Simulation summary

| compound | case | functional | remark | energy of the up-polarized state relative to the down-polarized state [J m⁻²] |
|---|---|---|---|---|
| short-circuited VN(001)/PbTiO3(001)/VN(001) heterostructure with PbTiO3 in the tetragonal P4mm phase | 16-cation-plane film ending in TiO2 below and PbO above, B1 VN in-plane strained to match the film, abrupt monodomain model | PBEsol with a finer k-mesh on r2SCAN+rVV10 geometries | not checked against measurements; the electrode is strained by up to 5.3% | 0.11 |
| a shorted capacitor of polar (Pca21) Hf0.5Zr0.5O2 (001) between O-ended RuO2(100) electrodes | 8 cation planes thick, ordered alloy, rutile RuO2 strained to fit the film, abrupt single-domain model, polarization counted from cubic fluorite, with 1/2 N added for each outermost cation at its top interface | LDA on r2SCAN+rVV10 geometries | not checked against measurements; an energy is sensitive to spin | -0.58 |